Computed values

[LDA on r2SCAN+rVV10 geometries] a shorted capacitor of polar (Pca21) Hf0.5Zr0.5O2 (001) between Si-ended CoSi2(001) electrodes, 8 cation planes thick, ordered alloy, fluorite-type CoSi2 strained to fit the film, abrupt single-domain model, polarization counted from cubic fluorite, with 1/2 O removed for each outermost cation at its top interface, polarized toward the top interface (remark: not checked against measurements; the electrode is strained by up to 5.1%; includes any change in the interface's reconstruction): energy change from the stoichiometric interface (relative to O2 at 0 K, uncorrected) = 5.02 eV per O removed
[r2SCAN meta-GGA] amorphous In-Ga-Zn oxide (In:Ga:Zn = 2:1:3), O atom (bonded to 2 In and 2 Zn; 3.64 Å from the defect) at interstitial H (charge +1; as a hydroxyl; nearest metals Ga at 2.5 Å, In at 2.5 Å, Ga at 2.8 Å, Zn at 2.9 Å and In at 2.9 Å) (remark: such values missed their lab check; a learned potential made the glass): quadrupole coupling C_Q of ¹⁷O = 3.15 MHz, field-gradient asymmetry η = 0.58
[HSE06 on r2SCAN geometries] Mn-doped Si₃Ge (P-4m2, 2.08% of Si sites substituted, 7.5×10²⁰ cm⁻³), ordered alloy, neutral dopants (periodic supercell), site neighbored by 2 Si and 2 Ge, pristine r2SCAN lattice, site symmetry mm2, spin-orbit coupling excluded (remark: not checked against measurements; another form is close in energy, and other methods may prefer it; its carriers are neither clearly free nor bound; the valence band edge is ill-defined): calculated mean energy of the lowest majority-spin impurity band in the gap (above the valence band edge) = 0.14 eV, calculated bottom of the lowest majority-spin impurity band in the gap (above the valence band edge) = -0.07 eV, calculated top of the lowest majority-spin impurity band in the gap (above the valence band edge) = 0.48 eV, filling of the lowest majority-spin impurity band in the gap = 94 %, share on Mn of the lowest majority-spin impurity band in the gap = 18 %, share on Mn's neighbors of the lowest majority-spin impurity band in the gap = 29 %
[rev-vdW-DF2] bare Pt(111), ordered monolayer of the amine C10H6F17N (R-NH2 → RNH2*, R = 1H,1H,2H,2H-perfluorodecyl), 2.5 molecules per nm², 1 per cell: number of gauche bonds in the tails = 0 per cell, mean number of bonds to the surface = 1 per molecule, bond length from the molecule's N to the surface's Pt = 2.14 Å
[r2SCAN meta-GGA] a-InGaZnO (In:Ga:Zn = 1:1:4), O atom (bonded to 4 Zn; 3.55 Å from the defect) at an O vacancy (charge +2; the missing O was bonded to 1 Ga and 2 Zn; nearest metals Zn at 2.1 Å, Zn at 2.3 Å, Ga at 2.9 Å, Zn at 3.1 Å and Zn at 3.2 Å) (remark: such values missed their lab check; a learned potential made the glass): quadrupole coupling C_Q of ¹⁷O = 1.18 MHz, field-gradient asymmetry η = 0.70
[r2SCAN meta-GGA] a-InGaZnO (In:Ga:Zn = 1:2:1), O atom (bonded to 3 In; 3.15 Å from the defect) at an O vacancy (charge +2; the missing O was bonded to 2 In, 1 Ga and 1 Zn; nearest metals In at 2.3 Å, In at 2.5 Å, Ga at 2.5 Å, Zn at 2.5 Å and In at 3.3 Å) (remark: not checked against measurements; a learned potential made the glass; without the cell's charged background, about 0.2 eV higher per unit of positive charge; with the core hole its sign may differ): initial-state O 1s binding-energy shift (relative to its element's mean in the defect-free film) = -0.04 eV, initial-state O 1s binding-energy shift (relative to the same atom without the defect) = 0.54 eV
[r2SCAN+rVV10] α-cristobalite SiO₂(101) with a single-silanol density of 4.9 nm⁻², reaction O-WF5* + AcOH → O-WF4(OAc)* + HF (co-reactant's ligand exchange; following O-H* + WF6 → O-WF5* + HF; the grafted W is bonded to one O of the surface), in-plane supercell area of 1.63 nm²: length of the new W-O bond in the product = 1.87 Å
[LAK on r2SCAN geometries] a-InGaO (In:Ga = 2:1), O atom (bonded to 3 In and 1 Ga; 3.99 Å from the defect) at an O vacancy (charge +2; the missing O was bonded to 2 In and 2 Ga; nearest metals Ga at 2.3 Å, Ga at 2.3 Å, In at 2.4 Å, In at 2.4 Å and In at 3.6 Å) (remark: such values missed their lab check; a learned potential made the glass): quadrupole coupling C_Q of ¹⁷O = -2.58 MHz
[r2SCAN meta-GGA] a-InZnO (In:Zn = 1:3), In atom (bonded to 5 O; to 6 O without the defect; 2.73 Å from the defect) at an O vacancy (charge +2; the missing O was bonded to 3 In and 1 Zn; nearest metals In at 2.0 Å, Zn at 2.3 Å, In at 2.4 Å, In at 2.7 Å and In at 3.5 Å) (remark: such values missed their lab check, which had only other elements; a learned potential made the glass; includes a lasting rearrangement of the glass; the sign means little, as η is near 1): quadrupole coupling C_Q of ¹¹⁵In = 180 MHz, field-gradient asymmetry η = 0.98
[r2SCAN + T-matrix and Boltzmann transport] zinc-blende ZnTe, iron substituting for zinc (Fe_Zn), neutral charge state, spin moment 4 μ_B, defect density 1×10²⁰ cm⁻³ (remark: this method missed its lab check; leaves out scattering by the defect's spin or reorientation): lattice thermal conductivity at 300 K (free paths limited by boundaries to 20 nm) = 2.96 W/(m K), lattice thermal conductivity at 300 K (free paths limited by boundaries to 100 nm) = 6.34 W/(m K), lattice thermal conductivity at 300 K (free paths limited by boundaries to 1000 nm) = 12.3 W/(m K)
[HSE06+D3(BJ)] O(Hf)3 dangling-bond defect near the a-HfO₂/ML-MoS₂ interface, 1.4 Å into the amorphous HfO2 from interface 2, total charge 0, reaction: O-H + H′2 → O-H′ + HH′ (remark: one path at one site in one model; more than one step, with one saddle converged; not checked against measurements): forward barrier = 1.00 eV, reverse barrier = 1.00 eV
[PBEsol on HSE06 geometries] antiferrodistortive SrTiO₃, ruthenium substituting for titanium (Ru_Ti), charge +2, spin 1, about C1 symmetry, nucleus: O with 1 Ru at 1.91 Å, 1 Ti at 2.09 Å and 3 Sr at 2.75 to 2.79 Å, 1.91 Å from the atom with the most spin (remark: some of the distortion may be the host's own): isotropic ¹⁷O hyperfine coupling a = -1.96 MHz, axial ¹⁷O hyperfine coupling b (A∥ = a + 2b) = 7.01 MHz, quadrupole coupling eQVzz/h of ¹⁷O = -4.24 MHz, net spin on the atom (in its Voronoi cell) = 0.188 electrons
[r2SCAN+rVV10] bare (100) facet of MgO, ligand transfer O* + GeF4 → O-GeF3* + F*, which hands F to a top Mg atom (originally bonded to 5 O), surface area of 1.41 nm² per cell: length of the new F-Mg bond in the product = 1.83 Å, length of the new Ge-O bond in the product = 1.72 Å
[binary-encounter-Bethe (BEB) theory on G0W0 levels//ωB97X-D3(BJ)] gaseous Cr(CO)4(PF3), name: tetracarbonyl(trifluorophosphine)chromium (remark: not checked against measurements): total electron-impact ionization cross section at 10 eV = 0.507 Å², total electron-impact ionization cross section at 12 eV = 1.07 Å², total electron-impact ionization cross section at 15 eV = 1.99 Å², total electron-impact ionization cross section at 20 eV = 5.29 Å², total electron-impact ionization cross section at 30 eV = 12.0 Å², total electron-impact ionization cross section at 50 eV = 18.7 Å²
[RPBE on rescaled r2SCAN geometries] one chlorine atom introduced into the amorphous Ta₇₅Si₂₅ structure, one supercell, lowest-energy site, neighbors Ta 2.35, Ta 2.38, Ta 2.38, Ta 2.40, Ta 2.47, Ta 2.48 Å, no zero-point energy (remark: not checked against measurements; the glass itself settled at a site, which makes this unsure; a most stable site has a host atom moved to another place, and a lower one may have been missed; a learned potential made the glass): solution energy at the most stable site (per atom, from Cl2 gas) = 1.05 eV
[rev-vdW-DF2//r2SCAN+rVV10] pyridine adsorbed on AlN(10-10), with one F on each top Al and one H on each top N, intact molecule, surface coverage 1.08 nm^-2 (remark: not checked against measurements): adsorption energy (negative if bound) = -0.63 eV
[HSE06 on r2SCAN geometries] AlAs (F4̄3m, #216), Al-site Zn in the core of the 30° Al-core Shockley partial, Burgers vector 1/6⟨112⟩, line along ⟨110⟩, glide plane (111), core structure: glide set, with its core atoms paired along the line, one defect per 16.1 Å of line (remark: the same calculation in r2SCAN missed its lab check in Si; includes the potential of a charged line, which depends on the cell): binding energy to the dislocation (positive if they attract, Fermi level 0.86 eV above the valence band) = 1.18 eV, binding energy to the dislocation (positive if they attract, Fermi level 1.83 eV above the valence band) = -0.01 eV
[r2SCAN+rVV10] Ge(100)-(2×1), with one Cl on each dimer atom, etch step (*Ge)GeCl3 + HF(g) → *GeH + GeCl3F(g) (HF breaking the last Ge-Ge back bond; once the site has reacted with 2 Cl2), 1.28 nm² cell (remark: not checked against measurements; includes the strain of a crowded layer; may include the relief of strain in an etched pit): reaction energy (from the separated reactants to the separated products) = -1.34 eV
[ωB97X-D3(BJ)] gaseous TeCl(NEt2)⁺, doublet, cation of: chloro(diethylamido)tellurium (remark: the ion is at best metastable): zero-point energy = 3.840 eV
[BEEF-vdW on rev-vdW-DF2 geometries] (111) face of bare nickel, ordered monolayer of the thiol C11H22S (R-SH → RS* + ½ H2, R = undec-10-enyl) (remark: this kind of calculation missed its lab check): packing density with the lowest energy per molecule (out of 3.85, 4.81 and 5.5) = 5.50 molecules/nm²
[ωB97M-V//ωB97X-D3(BJ)] gaseous Ti(NHtBu)(OMe)3, name: (tert-butylamido)trimethoxotitanium: Ti 3d share of the extra electron's orbital in the relaxed anion = 84 %, O 2p share of the extra electron's orbital in the relaxed anion = 4 %, share of the extra electron's orbital in the relaxed anion that lies outside the free atoms' occupied shells = 7 %, root-mean-square radius of the extra electron's orbital in the relaxed anion = 1.2 Å
[RPBE on rescaled rev-vdW-DF2 geometries] substitutional Mo at the Co site 1.9 Å below the Co/Si-terminated CoSi₂(110) surface, Mo moves off-site on relaxation (remark: the same calculation in rev-vdW-DF2 missed its lab check on pure metals; metastable, as the impurity lies lower away from the site): substitution energy (Mo taken from solid Mo, Co returned to ferromagnetic solid Co) = 1.71 eV
[r2SCAN+rVV10] a bilayer of GaSe-type In2SSe (S-In-In-Se from the bottom) sliding from AbbA BccB to AbbA CaaC stacking, sites lettered from the bottom, anions in capitals (remark: not checked against measurements): magnitude of the electrostatic potential step across a lone GaSe-type In2SSe layer on this lattice = 0.173 V, change in the electrostatic potential step (vacuum above minus below) = -22.1 mV, switchable 2D polarization (half the magnitude of the change in the vertical dipole per area) = 0.098 pC/m, interlayer binding energy (in AbbA BccB stacking) = 14.98 meV/Å², sliding barrier (out of AbbA BccB stacking) = 19.40 meV per unit cell, sliding barrier per area (out of AbbA BccB stacking) = 1.451 meV/Å²
[DD-RSH-CAM] MgZn7Se8 (F-43m), Ag on Zn's site, an ordered alloy, on the 4b site with 4 Se neighbours at a mean 2.47 Å (remark: this method missed its lab check on levels): zero phonon line (electron capture at charge 0) = 2.41 eV, relaxation energy (electron capture at charge 0) = 0.19 eV, mean phonon energy (electron capture at charge 0) = 24 meV, lower bound on the Huang Rhys factor (electron capture at charge 0) = 7.9, classical barrier to nonradiative capture (electron capture at charge 0) = 6.54 eV, emission peak if radiative (electron capture at charge 0) = 2.22 eV
[binary-encounter-Bethe (BEB) theory on G0W0 levels//ωB97X-D3(BJ)] gaseous HfCp2Br2, name: dibromobis(cyclopentadienyl)hafnium (remark: not checked against measurements): total electron-impact ionization cross section at 10 eV = 0.684 Å², total electron-impact ionization cross section at 12 eV = 3.45 Å², total electron-impact ionization cross section at 15 eV = 8.44 Å², total electron-impact ionization cross section at 20 eV = 16.8 Å², total electron-impact ionization cross section at 30 eV = 28.0 Å², total electron-impact ionization cross section at 50 eV = 36.1 Å²
[HSE06 ΔSCF on r2SCAN+rVV10 geometries] amorphous Al2O3 with 7.2 OH per nm², C atom (in a molecule with no bond to the surface; bonded to H, 2 C and Ru; one of 10 alike) of intact adsorbed RuCp2, coverage 0.90 per nm² (remark: its lab check passed, but had no case like this; one small patch, and a learned potential made the glass; the surface is metastable, as it has a lower form): core-level C 1s binding energy (from the vacuum level of the adsorbate-free surface, calibrated to one measured line) = 289.49 eV
[r2SCAN meta-GGA] NbAs (I4₁md, #109), free-standing (112) slab, 1.13 nm thick,, asymmetric slab of 10 atomic layers, ordered Cl adlayer (3.2 atoms/nm²) on the Nb-terminated top surface (remark: magnetic here, unlike the bulk, perhaps spuriously; functionals differ widely on its moments): largest atomic magnetic moment = 0.74 μB, lowest atomic magnetic moment (negative if opposed to the largest) = -0.03 μB, net sum of the atomic magnetic moments (per 21-atom cell) = 2.42 μB
[PBEsol on HSE06 geometries] cubic GaP, zinc–hydrogen complex (Zn_Ga–Hᵢ), charge -1, spin 1/2, about Cs symmetry, nucleus: Ga with 4 P at 2.36 Å, 3.89 Å from the atom with the most spin (remark: this charge is never the stable one; the isotropic part lacks core polarization): isotropic ⁶⁹Ga hyperfine coupling a = 97.3 MHz, axial ⁶⁹Ga hyperfine coupling b (A∥ = a + 2b) = 3.94 MHz
[r2SCAN+rVV10//rev-vdW-DF2] surface decomposition of CH₃CH(CH₃)NH* to CH₃CH(CH₃)N* + H* on the Al termination of Ni₂Al₃(101̄1) (remark: the same calculation in rev-vdW-DF2 missed its lab check): activation barrier from the adsorbed reactant = 1.61 eV
[r2SCAN on HSE06 geometries] diamond (C), nickel substitutional (Ni_C), charge +1, spin 1/2, about C2v symmetry, nucleus: C with 4 C at 1.52 to 1.55 Å, 3.91 Å from the atom with the most spin, mean of 2 alike (remark: in a test radical the isotropic part was over 25% off the all-electron value): isotropic ¹³C hyperfine coupling a = 26.0 MHz, axial ¹³C hyperfine coupling b (A∥ = a + 2b) = 4.23 MHz
[rev-vdW-DF2] Al(CH3)2 adsorbed on Al-terminated RuAl(100) precovered with 2.5 acac per nm², 1.61 nm² cell, acac: acetylacetonate (remark: this method missed its lab check on clean surfaces; the clean surface's cell may differ in width): change in adsorption energy from the clean surface (positive if weaker) = -0.28 eV
[r2SCAN-D4//PBE0-D3(BJ)] gas-phase reaction [IrCl(CO)2]2 → 2 IrCl(CO)2 (remark: not checked against measurements): dissociation enthalpy at 298 K = 218.0 kJ/mol